tetragonal TiSrO3, osmium replacing titanium (Os(Ti)), charge 0, spin 1, about C1 symmetry, nucleus: Ti with 6 O at 1.89 to 2.02 Å, 3.94 Å from the atom with the most spin / PBEsol on HSE06 geometries (remark: hardly checked against measurements for such a metal; some of the distortion may be the host's own) / ⁴⁷Ti isotropic hyperfine coupling constant: 1.21 MHz / axial component of the ⁴⁷Ti hyperfine tensor, (A∥ − a_iso)/2: -0.17 MHz
diamond cubic Si (Fd-3m), S on Si's site next to Te on Si's site, net spin 1 μB at charge +1 and 0 μB at charge 0 / HSE06 (remark: depends on the cell's size; such energies were too low in their lab check) / vertical emission energy for recombination of a conduction band electron with the defect in charge state +1: 0.06 eV / E_abs for electron photoemission to the conduction band from q = 0 (vertical): 0.08 eV / vertical photoluminescence energy for hole capture at charge 0: 1.05 eV / E_opt (vertical), hole photoionization to the valence band from charge +1: 1.07 eV
C (Fd-3m), Sc on C's site, net spin 0 μB at charge +1 and 1 μB at charge 0 / HISS (remark: the spin is unsure; may be a broken-symmetry spin state; from an extrapolated curve; such barriers missed their lab check, and real ones can be far lower) / classical hole-capture energy barrier from the crossing of the configuration-coordinate curves, initial charge 0: 2.02 eV
bare (10-10)-oriented GaN surface, ordered monolayer of the phosphonic acid C7H9O3P (R-PO(OH)2 → RPO3H* + H*, R = benzyl, H* on a surface anion), 3.04 molecules per square nanometre, with 1 in the computational cell / r2SCAN+rVV10 on rev-vdW-DF2 geometries (remark: not checked against measurements; protons moved, so the layer isn't quite the equation's product) / average reaction energy per adsorbate (uncoated surface and gas as reference, negative = favourable): -5.99 eV
amorphous In-Zn oxide (In:Zn = 5:1), O atom (bonded to 4 In at 2.13 to 2.40 Å) (the lower in coupling of 2 such), defect-free, quenched sample 5 / LAK on r2SCAN geometries (remark: such values missed their lab check; a learned potential made the glass) / ¹⁷O QCC (C_Q): 2.02 MHz
amorphous In-Zn oxide (In:Zn = 1:2), Zn atom (neighbours O at 1.85, 1.89 and 1.98 Å; nearest metal Zn at 2.91 Å; 2.8 Å from the defect) at interstitial H (charge +1; as a hydroxyl; nearest metals Zn at 2.3 Å, In at 2.7 Å, Zn at 2.8 Å, In at 2.9 Å and Zn at 3.0 Å) / r2SCAN ΔSCF (remark: not checked against measurements; a learned potential made the glass; includes a lasting rearrangement of the glass; without the cell's charged background, about 0.2 eV higher per unit of positive charge) / Zn 2p core-level shift (CLS) from the mean Zn binding energy in the pristine film: 0.50 eV
4H-SiC, pair made of aluminum replacing silicon and the carbon self-interstitial (Al(Si)–C(i)), 4H polytype, charge +3, on the Si site with 4 C at 1.88 to 1.89 Å, atom: Al with 5 C at 1.87 to 2.13 Å and 2 Si at 2.49 Å, part of the defect / HSE06 ΔSCF on r2SCAN geometries (remark: such values missed their lab check, which had only other elements) / Al 2p BE shift referenced to the aluminum-on-silicon defect with charge -1: 2.95 eV
reaction AlCl3* → AlCl2* + Cl* on Al-terminated Al3Ta(110) precovered with 8.6 Cl per nm², slab cell with a surface area of 1.4 nm² / harmonic transition-state theory on rev-vdW-DF2 (remark: this method missed its lab check on clean surfaces' barriers; the surface itself rearranges; the layer rearranges into a higher form than its reference, and a lower one may exist; an adsorbed state may be short-lived; the layer has a lower arrangement that the search missed; the barrier may be far too high, as the path may not begin at the reactant's lowest pose; may include a further rebuilding of the surface; no saddle, and the path may rise further; may be too fast, as any rise to the separated fragments isn't counted) / log₁₀ of the forward rate constant kf (s⁻¹) at 200 °C: -0.5 / log₁₀ of the forward rate constant kf (s⁻¹) at 300 °C: 1.5 / log₁₀ of the forward rate constant kf (s⁻¹) at 400 °C: 2.9
Ti diffusion along the Σ5 (001) twist grain boundary in bcc Mo / PBEsol (remark: the same calculation in r2SCAN missed its lab check) / solute segregation energy from the preferred site in bulk molybdenum (negative for binding): 0.18 eV
rutile GeO2, pair made of fluorine replacing oxygen and silicon replacing germanium (F(O)–Si(Ge)), charge +1, atom: O with 1 Si at 1.70 Å and 2 Ge at 1.89 Å, 1.7 Å from the defect / PBEsol ΔSCF on r2SCAN geometries (remark: such values missed their lab check) / O 1s binding energy shift with respect to the pristine bulk: 0.82 eV
clean Rh(111), ordered monolayer of the phosphonic acid C10H6F17O3P (R-PO(OH)2 → RPO3* + H2, R = 1H,1H,2H,2H-perfluorodecyl) / r2SCAN+rVV10 on rev-vdW-DF2 geometries (remark: not checked against measurements; a small difference, which magnifies errors) / reaction energy per additional molecule as coverage goes from 2.30 to 2.68 nm⁻² (negative if favourable): -2.2 eV / reaction energy per additional molecule as coverage goes from 2.68 to 3.22 nm⁻² (negative if favourable): -2.2 eV
monoclinic HfO2, oxygen divacancy (Vac(O)–Vac(O)), on O bonded to 4 Hf at 2.20 Å on average and O bonded to 4 Hf at 2.20 Å on average, magnetization 0 μB per cell at charge -2 and 1 μB per cell at charge -3 / DD-r2SCAN (remark: the spin is unsure; a lower electronic state was found) / mass-weighted displacement ΔQ between charge states -2 and -3: 1.72 amu^½ Å / maximum displacement of any atom between the q = -2 and q = -3 geometries: 0.06 Å